Calculated properties

With DFT-r2SCAN, we obtain for interstitial P in MgRu2O6 (P4_2/mnm, No. 136) (remark: may include the filling of a band) a binding energy of a single interstitial P atom of 3.46 eV. With DFT-r2SCAN, we obtain for interstitial P in Fe5B2 (Cmmm, No. 65) a binding energy of a single interstitial P atom of -2.83 eV, a ΔV on adding one P atom of 17.9 Å³ and a ΔM_tot of the cell on adding one P atom of -0.21 μ_B.